compound, symmetry, system, method, remark, result, expt.
Ag7Sn, "Fm-3m, cubic", "biaxial ε∥ = +1.5%, (111) plane", HSE12s, without LO-TO splitting, highest-frequency Γ mode without LO–TO splitting 155 1/cm, -
BeZn3S4, "I-42m, tetragonal", -, PBEsol+D3, -, directional harmonic mean hole mass ⟨1/mh*⟩⁻¹ 0.411 m_e, -
In3Ir2Ag, P4/mmm, -, AM05, -, density of states N(E) averaged over approximately EF ± 0.2 eV 0.372 states/eV per atom, -
AgIn3Ga2S4Se4, "P-4, tetragonal", -, PBEsol, -, compression modulus 34 GPa, -
InGa3N3Sb, "Pm, monoclinic", -, r2SCAN+rVV10, doubtful: it includes the strain energy of another functional's geometry, E_f -0.10 eV/atom, -
GaAl3PAs3, "Cm, monoclinic", "biaxial ε∥ = -0.5%, (010) plane", vdW-DF2, -, energy difference ΔE with respect to the unstrained lattice 0.527 meV atom⁻¹; half-trace of the in-plane stress tensor (compression negative) -0.686 GPa, -
TiGe2, I4/mmm, -, HSE06, -, density of states N(E) averaged over approximately EF ± 0.2 eV 0.719 states/eV per atom; average Fermi velocity 5.445 10⁵ m/s, -
HfZrSe2Te2, "P-3m1, trigonal", "biaxial ε∥ = -0.5%, (0001) plane", LDA, -, density of states N(E) averaged over approximately EF ± 0.2 eV 0.261 states/eV per atom, -
Y2In2AlN5, "R-3m, rhombohedral", applied [0001]–[11-20] shear of +4.5%, r²SCAN, -, energy difference ΔE with respect to the unstrained lattice 7.281 meV atom⁻¹; shear stress 4.130 GPa, -
HfZr2Ru3, "P4/mmm, tetragonal", -, HISS, -, computed E_gap 0.00 eV, -
Mg4ZnSe5, R3m, -, HISS, -, computed lowest direct bandgap 3.410 eV, -
SnGe5, "Imm2, orthorhombic", -, SevenNet-0 (machine-learned potential), -, E_f 0.02 eV/atom, -
HgCd4Se2Te3, "R3m, rhombohedral", -, SevenNet-0 (machine-learned potential), -, compression modulus 36 GPa, -
BaIn2Ga2, "I4/mmm, tetragonal", -, LDA, -, average volume per atom 24.2 Å³ per atom, -
Pb2SnSe2Te, "P-3m1, trigonal", "biaxial ε∥ = +4.5%, (10-10) plane", TM, -, average volume per atom 30.8 Å³ per atom, -
YInS2, "R-3m, rhombohedral", -, PBEsol, -, lowest optical phonon frequency at Γ (imaginary shown as negative) 45.53 1/cm; average electronic part of the relative permittivity 8.894; directionally averaged linear coefficient of thermal expansion (CTE) at 300 K 21.23 ppm/°C; basal-plane linear expansion coefficient α⊥ at 300 K 12.09 ppm/°C; αc at 300 K 39.51 ppm/°C; Grüneisen parameter at 300 K 1.912, -
Ti2WNi, "P4/mmm, tetragonal", -, r²SCAN, -, ρ_calc 9.560 g/cc; avg. NN distance rNN 2.665 Å; a-axis length 3.115 Å; c 6.056 Å; average distance from the W site to its 14 nearest neighbors 2.859 Å, -
TiNb5, "C2/m, monoclinic", -, PBEsol, -, Debye temperature ΘD from the average sound velocity 251.4 K, -
ordered Cs1.5Rb0.5Se, "P-4m2, tetragonal", external pressure of 0.5 GPa, r2SCAN+D3(BJ)-ATM, -, lowest optical phonon frequency at Γ (imaginary shown as negative) 43.66 1/cm; average electronic part of the relative permittivity 3.328; polarization-averaged long-wavelength refractive index 1.824; double refraction (ne − no) 0.001, -
KVF2Cl2, "P4/mmm, tetragonal", -, PBEsol+DMFT, -, largest lasting magnetic moment of any d shell in the paramagnetic regime 1.984 Bohr magnetons; largest equal-time local magnetic moment of any d shell 2.134 Bohr magnetons, -
HfZr4Se10, P-3m1, +1% uniaxial strain along [11-20], LDA, -, computed E_gap 0.23 eV, -
BaPdO3, "P63mc, hexagonal", -, r²SCAN, -, compression modulus 70 GPa, -
Ni2Cu, "P-3m1, trigonal", -, PBEsol, -, net spin moment 0.28 μB per atom, -
stannite Cu2HgGeS4, "I-42m, tetragonal", "biaxial ε∥ = -1%, (110) plane", r2SCAN+SOC, -, computed E_gap 0.31 eV, "unstrained Cu2HgGeS4 (high-temperature orthorhombic, Pmn21): band gap 1.6 eV"